Simulation summary

[rev-vdW-DF2] reaction CCCHCC* → CCHCC* + C* on Al/Cu-terminated θ-CuAl2(101) (remark: the saddle has no imaginary mode on a rigid slab; the barrier may be too low, as DFT didn't follow the whole path): C-C distance in the transition state (breaking bond) = 2.45 Å, net Bader charge on the adsorbate in the transition state = -4.39 e, zero-point correction to the forward barrier = -0.06 eV
[rev-vdW-DF2] the reaction CHCC* → CHC* + C* on Hf/N-terminated HfN(100) (remark: the barrier may be too low, as DFT didn't follow the whole path; a much lower path may exist): C-C distance in the transition state (breaking bond) = 2.15 Å, magnitude of the transition state's imaginary frequency (rigid slab) = 171 cm-1, net Bader charge on the adsorbate in the transition state = -1.67 e, zero-point correction to the forward barrier = -0.06 eV
[rev-vdW-DF2] CH2CCHCCH* → CH2CCHC* + CH* on the Sc/Si-terminated ScSi(010) surface (lattice parameters c < a < b): C-C distance in the transition state (breaking bond) = 2.12 Å, magnitude of the transition state's imaginary frequency (rigid slab) = 331 cm-1, net Bader charge on the adsorbate in the transition state = -3.12 e, zero-point correction to the forward barrier = -0.09 eV